r²SCAN+SOC predicts that substitutional tellurium on the sulfur site (site 2 of 3) in Hg₂Zn₂S₃Se [Pm, No. 6] (sublattice concentration 1/12) has a calculated widest gap in the density of states around EF of 0.630 eV and a calculated E_gap (HOMO-LUMO) of 0.630 eV.
BLYP gives substitutional bismuth on the tin site in a sheet of HfZrSnS₆ (sublattice concentration 1/4) a calculated widest gap in the density of states around EF of 1.038 eV and a calculated E_gap (HOMO-LUMO) of 0.000 eV.